Computed values

compound & case & functional & remark & result \\
\hline
amorphous Ga2O3 & Ga atom (bonded to 6 O at 1.87 to 2.22 Å), defect-free, quenched sample 8 & r2SCAN with semicore states & such values missed their lab check; a learned potential made the glass & quadrupole interaction constant C_Q of the ⁷¹Ga nucleus 9.9 MHz \\
amorphous In-Ga-Zn oxide (In:Ga:Zn = 1:4:1) & Ga atom (bonded to 4 O; 3.74 Å from the defect) at interstitial H (charge +1; as a hydroxyl; nearest metals Zn at 2.4 Å, Ga at 2.5 Å, Ga at 2.5 Å, In at 2.7 Å and In at 2.8 Å) & r2SCAN & such values missed their lab check; a learned potential made the glass & quadrupole interaction constant C_Q of the ⁷¹Ga nucleus 16.5 MHz; EFG asymmetry parameter η 0.62 \\
amorphous oxide of In and Ga in the atomic ratio 1:2 & Ga atom (bonded to 5 O; 3.18 Å from the defect) at interstitial H (charge -1; as H on metal; nearest metals Ga at 1.6 Å, Ga at 2.0 Å, Ga at 2.9 Å, Ga at 3.0 Å and In at 3.1 Å) & HSE06 on r2SCAN geometries & such values missed their lab check; a learned potential made the glass; usually not the lowest form at this charge; the sign means little, as η is near 1 & quadrupole interaction constant C_Q of the ⁷¹Ga nucleus -9.7 MHz \\
amorphous oxide of Ga and Zn in the atomic ratio 5:1 & Ga atom (bonded to 4 O at 1.78 to 1.89 Å), defect-free, quenched sample 5 & r2SCAN with semicore states & such values missed their lab check; a learned potential made the glass & quadrupole interaction constant C_Q of the ⁷¹Ga nucleus -24.0 MHz \\
amorphous oxide of Ga and Zn in the atomic ratio 2:1 & Ga atom (bonded to 4 O; 2.71 Å from the defect) at interstitial H (charge -1; as a hydroxyl; nearest metals Ga at 2.5 Å, Zn at 2.5 Å, Ga at 2.5 Å, Ga at 2.7 Å and Ga at 2.8 Å) & HSE06 on r2SCAN geometries & such values missed their lab check; a learned potential made the glass; metals trap two of the electrons & quadrupole interaction constant C_Q of the ⁷¹Ga nucleus -14.5 MHz \\
amorphous oxide of In and Ga in the atomic ratio 1:5 & Ga atom (bonded to 5 O at 1.88 to 1.98 Å) (the higher in coupling of 2 such), defect-free, quenched sample 7 & r2SCAN with semicore states & such values missed their lab check; a learned potential made the glass & quadrupole interaction constant C_Q of the ⁷¹Ga nucleus 20.5 MHz \\
amorphous Ga-Zn oxide (Ga:Zn = 1:1) & Ga atom (bonded to 4 O; 2.45 Å from the defect) at interstitial H (charge +1; as a hydroxyl; nearest metals Ga at 2.4 Å, Zn at 2.5 Å, Ga at 2.6 Å, Zn at 3.1 Å and Zn at 3.1 Å) & LAK on r2SCAN geometries & such values missed their lab check; a learned potential made the glass; includes a lasting rearrangement of the glass & quadrupole interaction constant C_Q of the ⁷¹Ga nucleus 14.2 MHz \\